DFT results

A neutral Hf monovacancy (VHf) (4-fold site) in orthorhombic Hf5Sb3 (hafnium antimonide) [Fmmm, orthorhombic] (32-atom host supercell) was studied in hybrid DFT (HSE06), where its density of electronic states g(E) within roughly 0.4 eV on either side of the Fermi level equals 0.410 states/eV per atom.